Calculated properties

Formula; Symmetry; Theory; Remark; Result; measured
CsO(010) [Immm] covered by ZnTe(111)A [F-43m], coincidence cell 2; -; r2SCAN+rVV10 with HSE06 band edges; -; "valence offset (film less substrate) 0.605 eV; conduction offset (film less substrate) -0.589 eV"; -
Au(110) contact to 1L GaSe; -; r2SCAN+rVV10; -; "unrelaxed work of separation 0.596 J/m²; spacing 2.60 Å; work function of the contact 5.01 eV; change of vacuum level on adding the sheet -0.863 eV"; -
Fm-3m MgO(100) on R-3m Cs2O(10-14), fit 3; -; r2SCAN+rVV10; -; "work of separation 0.595 J/m²; shortest distance across 2.07 Å; interface dipole 2.46 eV"; -
I4/mmm In(101) on Pnma BaI2(001), fit 3; -; r2SCAN+rVV10; this method failed a lab check: work of separation; work of separation 0.342 J/m²; -
W(110) [Im-3m]/BAs(111)B [F-43m] interface, coincidence cell 2; -; r2SCAN+rVV10; this method failed a lab check: work of separation; work of separation 3.27 J/m²; -
SrF2(110) [Fm-3m]/HfZrO4(101) [P-1] [baddeleyite (-101)] interface; -; r2SCAN+rVV10; -; "work of separation 1.15 J/m²; shortest distance across 2.10 Å; interface dipole -2.15 eV"; -
SiO2(01-11) [P3221]/GeO2(10-11) [P3121] interface; -; r2SCAN+rVV10; -; shortest distance across 1.62 Å; -
Pd3S(001) [Cmcm]/MgB7(011) [Imma]; -; r2SCAN+rVV10 with HSE06 band edges; this method failed a lab check: a barrier's change between two metals on one substrate; "electron barrier 1.26 eV; hole barrier 0.894 eV"; -
ZrSeS/WSSe vdW heterojunction; -; r2SCAN+rVV10 with HSE06 band edges; -; electron barrier from the lower sheet into the upper -1.51 eV; -
BiTaO4(110) [Pnna] covered by Li2ZrF6(10-11) [P-31m]; -; r2SCAN+rVV10 with HSE06 band edges; -; "valence offset (film less substrate) -2.52 eV; conduction offset (film less substrate) 2.25 eV"; -
CuInSe2(110) [I-42d]/CdS(110) [F-43m] interface; -; r2SCAN+rVV10; -; "work of separation 1.10 J/m²; shortest distance across 2.26 Å; interface dipole -0.00537 eV"; -
a-Si0.9B0.1O1.95–GaN interface; -; r2SCAN with hybrid band edges; "a learned potential made the glass; this method failed a lab check: barrier for electrons"; electron barrier 4.05 eV; -
CrO2(110) [P42/mnm]/V(100) [Im-3m] interface; -; r2SCAN+rVV10; -; "work of separation 6.61 J/m²; shortest distance across 1.97 Å; contact potential 2.14 eV"; -
HoPtBe; Pnma; DFT (r2SCAN); -; volume 17.0 Å³ per atom; -
monolayer MoTe2 on NbC(100); -; r2SCAN+rVV10 with HSE06 band edges; this method failed a lab check: a barrier's change between two contacts, against spectra; "electron barrier 0.249 eV; hole barrier 1.13 eV"; -
GeO2(10-11) [P3121] covered by BaSe(100) [Fm-3m]; -; r2SCAN+rVV10 with HSE06 band edges; -; "valence offset (film less substrate) 2.81 eV; conduction offset (film less substrate) 0.0463 eV"; -
GaP(110) [F-43m] covered by MgAl2O4(110) [Fd-3m]; -; r2SCAN+rVV10 with HSE06 band edges; -; "valence offset (film less substrate) -3.47 eV; conduction offset (film less substrate) 1.59 eV"; -
Ba2ZnAs2(010) [Ibam] covered by CdTe(110) [F-43m]; -; r2SCAN+rVV10 with HSE06 band edges; -; "valence offset (film less substrate) -0.747 eV; conduction offset (film less substrate) -0.572 eV"; -
TiAl(101)–Al2O3(100) (β-gallia type) interface; -; r2SCAN+rVV10 with HSE06 band edges; -; electron barrier 2.36 eV; -
Pm-3m HoHg(100) on Fd-3m MgAl2O4(100); -; r2SCAN+rVV10; -; shortest distance across 2.16 Å; -
SrO(100) [Fm-3m]/La2Sn2O7(100) [Fd-3m] interface; -; r2SCAN+rVV10; -; shortest distance across 2.01 Å; -
Au(111) [Fm-3m]/TiO2(101) [I41/amd]; -; r2SCAN+rVV10 with HSE06 band edges; this method failed a lab check: a barrier's change between two metals on one substrate; "electron barrier 0.291 eV; hole barrier 3.30 eV"; Au on TiO2: Schottky barrier for electrons = 0.95 eV (298 K, 35 nm sputtered Au, in air, barrier raised by adsorbed oxygen, current-voltage)
Co2Si(100) [Pnma]/In2O3(100) [Ia-3] interface; -; r2SCAN+rVV10; -; shortest distance across 1.77 Å; -
YVO4(100) [I41/amd] covered by LuVO4(100) [I41/amd]; -; r2SCAN+rVV10 with HSE06 band edges; -; "valence offset (film less substrate) 0.112 eV; conduction offset (film less substrate) 0.0793 eV"; -